First-principles data

| Compound | Space group | Case | Method | Remark | Theoretical band gap E_g [eV] |
|---|---|---|---|---|---|
| tetragonal W₃GeSi₅ (110) | I4mm, No. 107 | 6.8 Å thick layer | HSE06 | - | 0.0 |
| tetragonal Ca₂AsH (100) | P4/nmm, No. 129 | 8.7 Å thick layer | N12 | - | 1.1 |
| monoclinic Ge₅Si | P2₁/m, No. 11 | - | HISS | - | 1.1 |
| hexagonal Hg₄N₂ICl | P6₃/mmc, No. 194 | - | LDA | - | 0.9 |
| monoclinic In₃BNP₃ | Cm, No. 8 | - | HSE06 | - | 0.7 |
| triclinic Cs₂ThH₂S₄ (110) | P1̄, No. 2 | 6.5 Å thick layer | HSE12s | - | 3.4 |
| trigonal MgHgTe₂ (112̄0) | P3m1, No. 156 | 9.2 Å thick layer | HSE06 | - | 2.1 |
| Cs₂TlMnCl₆ | - | film with its surfaces parallel to the (110) planes, thickness ≈ 8 Å, indices referred to the ordered cell | HSE06 | - | 1.5 |
| tetragonal ScRhAu₂ (100) | I4̄m2, No. 119 | 6.1 Å thick layer | HSE06 | - | 0.0 |
| rhombohedral Ti₅Si (101̄0) | R32, No. 155 | 4.3 Å thick layer | HSE06 | - | 0.0 |
| Mg8Au3Sn2 | Cmmm | - | r2SCAN | - | 0.0 |
| NbV5W4 | P4/mmm | - | HSE06 | - | 0.0 |
| monoclinic SrLaO₄ (010) | Cm, No. 8 | 8.1 Å thick layer | HISS | doubtful | 0.2 |
| monoclinic LaY₂ScO₆ (010) | Cm, No. 8 | 7.4 Å thick layer | HSE06 | - | 4.1 |
| monoclinic Y₄NiPd₂PtAs₄ | Pm, No. 6 | - | HSE06 | - | 0.0 |
| monoclinic Sb₄Se₄TeS | C2/m, No. 12 | - | r2SCAN+D4 | doubtful: the gap is so narrow that the bands may be crossed or inverted | 0.1 |
| NiAgSe3 | C2/m | (010) surface, 5.8 Å film | HSE06 | doubtful | 0.4 |
| monoclinic Ga₂AlAs₃ | Cc, No. 9 | - | HLE16 | - | 1.2 |
| orthorhombic UReB₄ | Cmmm, No. 65 | - | HSE06 | - | 0.0 |
| χ-Fe₅C₂ (001) | - | 9.7 Å thick layer | HSE06 | - | 0.0 |
| Zr₃O₂ | - | film with its surfaces parallel to the (101̄1) planes, thickness ≈ 12 Å, Hf substituted for the outermost Zr | HSE06 | - | 0.0 |
| hexagonal CuAuO₂ | P6₃/mmc, No. 194 | - | HISS | - | 0.0 |
| cubic CdO2 | Pa-3 | - | WC | - | 1.3 |
| tetragonal BeZnTe₂ (110) | I4̄2d, No. 122 | 6.2 Å thick layer | PBEsol | - | 1.3 |